{"formula": "Nb4Ni4SiGe3", "sg": "I4mm", "case": "+1.5% uniaxial strain along [110]", "xc": "SevenNet-0 (machine-learned potential)", "remark": "without LO-TO splitting", "highest zone-center phonon [cm⁻¹]": 364}
{"formula": "Nb₂W₅", "sg": "R-3m", "case": "+1% biaxial strain in the (0001) plane", "xc": "r2SCAN", "lowest optical phonon at the zone centre (negative if imaginary) [cm⁻¹]": 141.6}
{"formula": "ordered Cd₀.₅Hg₀.₅S", "sg": "P-4m2", "case": "at 8 GPa", "xc": "optB88-vdW", "volume [Å³ per atom]": 23.7}
{"formula": "LuHAt₂", "sg": "P6₃/mmc", "xc": "rVV10", "lattice constant a [Å]": 4.019, "lattice constant c [Å]": 15.88, "density [g/cm³]": 8.909, "mean distance to the nearest neighbour [Å]": 2.762}